Calculated properties

Crystal; Case; Theory; Remark; Result
Mo(CH2CHCCH2) on the (110) surface of molybdenum; -; RPBE//rev-vdW-DF2; "the same calculation in rev-vdW-DF2 missed its lab check; a bond is so stretched that an adsorbate may be little more than its pieces; some starts fell apart, so it may be short-lived"; formation energy referenced to solid Mo and gas-phase CH4 and H2 5.05 eV
one F atom replacing one O atom in amorphous In-Ga-Zn oxide (In:Ga:Zn atomic ratio 1:3:6); O site originally coordinated by two Ga (1.82, 1.90 Å) and one Zn (2.02 Å), Fermi level at the CBM, referenced to ½F2 and ½O2; HSE06; "a learned potential made the glass; not checked against measurements; one site in one model; a lower form of another sort isn't counted"; defect formation energy E^f[X^q] for q = -1 0.28 eV
cyclo[C(CC)CHCHC(CO)CHCH](ads) on Ru(10-11); -; r2SCAN+rVV10//rev-vdW-DF2; the same calculation in rev-vdW-DF2 missed its lab check; formation energy taking CH4(g), H2O(g) and H2(g) as reference states 8.77 eV
F_O defect in a-In-Ga-O (In/Ga = 1/5); O site originally coordinated by two Ga (1.82, 1.85 Å) and one In (2.13 Å), Fermi level at the CBM, referenced to ½F2 and ½O2; r2SCAN; "a learned potential made the glass; not checked against measurements; one site in one model; includes a lasting rearrangement of the glass"; defect formation energy E^f[X^q] for q = -1 1.20 eV
CN adsorbate on the silicon-terminated (111) face of CoSi2 already covered by 16.1 additional silicon atoms per square nanometer; slab cell with a surface area of 1.12 nm²; RPBE//rev-vdW-DF2; the same calculation in rev-vdW-DF2 missed its lab check on clean surfaces; "formation energy taking CH4(g), NH3(g) and H2(g) as reference states 2.82 eV; change in adsorption energy relative to the clean surface (positive = weaker binding) -0.21 eV"
nitrogen vacancy near the interface of silicon (001) with Si4O5N2; 3.0 Å into a-Si4O5N2 from interface 2, 3 Si neighbors, EF = E_VBM(Si), N2 molecule reference; HSE06; "one site in one model; probably a metastable form; not checked against measurements"; E^f (q = 0) 4.58 eV
Cl interstitial in amorphous In-Ga-Zn-O (In:Ga:Zn = 4:2:3); mean over sites, EF = Ec, versus ½Cl2; r2SCAN; "a learned potential made the glass; not checked against measurements"; defect formation energy E^f[X^q] for q = -1 -0.78 eV
CH3CH(CH)NCHCNC(CH2)CH2 on the (111) surface of nickel; -; optB88-vdW//rev-vdW-DF2; the same calculation in rev-vdW-DF2 missed its lab check; formation energy taking CH4(g), NH3(g) and H2(g) as reference states 8.41 eV
self-trapped holes (a peroxide at charge +2) in amorphous In-Ga oxide (In:Ga = 1:1); on atoms within a few Å of an O site at the top of the valence band, originally bonded to Ga at 1.91 Å, In at 2.04 Å, In at 2.13 Å, Fermi level at the conduction band minimum, against the perfect film; HSE06; "a learned potential made the glass; not checked against measurements, and a related check on crystals missed; one site in one model"; defect formation energy E^f[X^q] for q = +2 3.88 eV
AlH(CH3)2Cl on Al-terminated θ-CuAl2(001); -; r2SCAN+rVV10//rev-vdW-DF2; "the same calculation in rev-vdW-DF2 missed its lab check; an adsorbate has partly split"; formation energy (reference phases: Al(s), CH4(g), HCl(g), H2(g)) -1.51 eV
substitutional F at the O site in low-density amorphous InGaZnO4 (ρ = 5.53 g/cm³); at an O site originally bonded to Zn at 2.07 Å, In at 2.09 Å, In at 2.15 Å, Zn at 2.17 Å, Fermi level at the conduction band minimum, against ½F2 and ½O2; HSE06; "a learned potential made the glass; not checked against measurements; one site in one model; includes a lasting rearrangement of the glass"; defect formation energy E^f[X^q] for q = -1 0.19 eV
interstitial Cl in amorphous In-Ga-Zn oxide (In:Ga:Zn = 1:1:2); at a site where it rests at charge -1 as a chloride ion, with Cl bonded to Zn at 2.31 Å, Zn at 2.62 Å, Fermi level at the conduction band minimum, against ½Cl2; HISS; "a learned potential made the glass; not checked against measurements; one site in one model"; defect formation energy E^f[X^q] for q = -1 -1.50 eV
O vacancy binding two H atoms in amorphous In-Ga-Zn-O (In:Ga:Zn = 1:3:2); mean over sites, EF = E_CBM, vs. ½O2 and ½H2; DD-PBE0; "a learned potential made the glass; not checked against measurements"; "defect formation energy E^f[X^q] for q = +2 4.44 eV; defect formation energy E^f[X^q] for q = 0 4.10 eV"
Al(Me-amd)Cl adsorbed on Al/Ir-terminated IrAl(110); Me-amd: N,N'-dimethylacetamidinate; r2SCAN+rVV10//rev-vdW-DF2; the same calculation in rev-vdW-DF2 missed its lab check; reaction energy of formation from solid aluminum and the gases CH4, NH3, HCl and H2 0.13 eV
atomic Ti adsorbed on N/Ti-terminated TiN(100); -; r2SCAN+rVV10//rev-vdW-DF2; the same calculation in rev-vdW-DF2 missed its lab check; formation energy, Ti(s) reference 2.35 eV
Ti(CH3)Cl adsorbed on the Al-terminated (110) surface of γ-TiAl; -; r2SCAN+rVV10//rev-vdW-DF2; "the same calculation in rev-vdW-DF2 missed its lab check; the energy of spin polarization is rev-vdW-DF2's; the slab's lower magnetic state isn't used"; formation energy (reference phases: Ti(s), CH4(g), HCl(g), H2(g)) -2.00 eV